r2SCAN predicts that substitutional Ir solute on the Ti site at the (0001) deformation fault (I2) in Ti (space group P6_3/mmc, hexagonal) (remark: this method probably overstates the magnetism) has a magnetic moment of Ir at the site nearest the fault plane of 0.00 μB. r2SCAN gives an iridium substitutional on carbon (Ir_C) in V2AlC (space group P6_3/mmc, hexagonal) an atomic magnetic moment of iridium of 0 μB, a relaxation volume of 21.4 Å3, a minimum Ir-V distance of 2.22 Å and a minimum Ir-Al distance of 2.68 Å.